Task: estimate the PBE result for TaVRu₂ intermetallic (Fm3̄m, No. 225).
Answer: maximum atomic magnetic moment μ_max 1.03 Bohr magnetons, magnetisation μ0M 0.00 T, unsigned degree of spin polarisation at EF 0.0 % and energy advantage of parallel spin alignment over the best alternative arrangement -18 meV per magnetic atom

Q: What does r2SCAN give for barium chromium cobalt arsenide (Ba₄CrCoAs₄) (P1̄, No. 2)?
A: The maximum atomic magnetic moment μ_max is 3.34 Bohr magnetons, the magnetisation μ0M is 0.00 T, the unsigned degree of spin polarisation at EF is 0.0 % and the energy advantage of parallel spin alignment over the best alternative arrangement is -94.9 meV per magnetic atom.